compound	case	functional	remark	result
amorphous HfO2 with 6.7 F per nm²	C atom (bonded to 3 H and C; 0.5 Å above the adsorbate-free surface's top heavy atom) of intact adsorbed AlEt3, coverage 0.84 per nm²	HSE06 ΔSCF on r²SCAN+rVV10 geometries	its lab check passed, but had no case like this; one small patch, and a learned potential made the glass; the surface is metastable, as it has a lower form	BE(C 1s) relative to E_vac of the surface prior to adsorption (single-line experimental calibration) 289.40 eV
β-Si3N4(0001) with NH2 and NH coverages of 6.0 and 6.0 nm⁻²	band of the Si-N stretch of NH bonded to Hf and Si (mixed with the motion of the slab's own bonds; twist of NH2 bonded to Hf and Si; 2 modes per cell) at the reacting site before the step N-Hf(NH2)(NMe2)2* + NH3 → N-Hf(NH2)2(NMe2)* + HNMe2 (earlier: Hf(NMe2)4 binds at N-H and loses NMe2 as HNMe2, then NH3 replaces the grafted group's NMe2 with NH2, releasing HNMe2), 1.5 nm² surface cell	rev-vdW-DF2	-	mean length of the bonds involved in the stretch 1.711 Å
saddle point for the gas-phase Ga(CH3)(OH)2 + H2O → Ga(OH)3 + CH4 protonolysis reaction	on the singlet potential energy surface	ωB97X-D3(BJ)	-	H-C distance (forming bond) 1.42 Å; H–C Mayer bond order (forming bond) 0.45
amorphous gallium-zinc oxide (2:1 Ga:Zn)	O atom (neighbours Ga at 1.83 Å (which has 4 O), Ga at 1.87 Å (5 O), Zn at 1.98 Å (4 O)), defect-free quenched configuration #3	LAK ΔSCF on r²SCAN geometries	not checked against measurements; a learned potential made the glass	O 1s core-level binding energy shift relative to the O average in the defect-free film 0.07 eV
alpha-alumina	platinum at an interstitial site (Pt_i), net spin moment: 0 μB for charge 0, 1 μB for charge -1, metastable defect configuration for charge 0	DD-r²SCAN	one charge is never the lowest (negative U)	(0/-) CTL above the VBM 7.63 eV; (0/-) CTL below the CBM 2.52 eV
short-circuited CoSi2/o-Hf0.5Zr0.5O2/CoSi2 heterostructure (polar Pca2_1 phase, Si-terminated electrodes, all layers (001)-oriented)	8 cation planes thick, ordered alloy, fluorite-type CoSi2 strained to fit the film, abrupt single-domain model, polarization counted from cubic fluorite, with 1/2 O removed for each outermost cation at its top interface	TASK on r²SCAN+rVV10 geometries	not checked against measurements; the electrode is strained by up to 5.1%; such voltages were far off in lab checks, mostly with the wrong sign	built-in potential Vbi (n-type Schottky barrier at the top electrode minus that at the bottom, at D = 0) -0.04 V
the reaction CH3OH* → CH3O* + H* on Rh(111) precovered with 3.0 PF3 per nm²	1.01 nm² cell	rev-vdW-DF2	not checked against measurements	reaction energy at infinite separation of the adsorbed species -0.11 eV
Ge(100)-(2×1):H,SH with one of each on every dimer and all SH along the same edge of the row	Si atom (in SiH3; bonded to 3 H, and to S of the surface) of the adsorbed product of the step S-H* + SiH3(NiPr2) → S-SiH3* + HNiPr2, at a coverage of 0.78/nm²	HSE06 ΔSCF on r²SCAN+rVV10 geometries	its lab check passed, but had no case like this; the product may have lower forms	BE(Si 2p3/2) relative to E_vac of the surface prior to adsorption (single-line experimental calibration) 105.76 eV
the gas-phase dissociation NbCl5(OH2) → NbCl5 + H2O	-	CCSD(T)//ωB97X-D3(BJ)	not checked against measurements	bond dissociation energy at 0 K 0.65 eV
bixbyite indium oxide	vacancy–molybdenum complex (V_In–Mo_In), charge +1, spin 1/2, on the In site with 6 O at a mean 2.18 Å and the In site with 6 O at a mean 2.19 Å, about C1 symmetry, nucleus: Mo with 6 O at 1.75 to 2.20 Å, part of the defect, 5.45 Å from the atom with the most spin	PBEsol on HSE06 geometries	not checked against measurements; this charge is never the stable one	CQ(⁹⁵Mo) -6.61 MHz
reaction Ir(EtCp)(cod)* → Ir(EtCp)* + cod* on Ir(111) precovered with 5.6 NH per nm²	1.61 nm² cell, cod: 1,5-cyclooctadiene	r²SCAN+rVV10//rev-vdW-DF2	the same calculation in rev-vdW-DF2 missed its lab check on clean surfaces' barriers; the layer has a lower arrangement that the search missed; the search may have missed a lower arrangement of the layer; the path may rise further; only an estimate, as no saddle converged; DFT didn't follow the whole path	activation energy from the adsorbed reactant 2.44 eV; TS energy vs. gas-phase reactant 1.02 eV
iridium diffusion along the (10-11)[1-210] symmetric tilt grain boundary in hexagonal close-packed ruthenium	-	RPBE	the same calculation in r2SCAN missed its lab check	energy barrier for migration along [1-210] of the pair formed by Ir on a Ru site and a Ru vacancy 1.79 eV; energy barrier for migration along [10-1-2] of the pair formed by Ir on a Ru site and a Ru vacancy 2.49 eV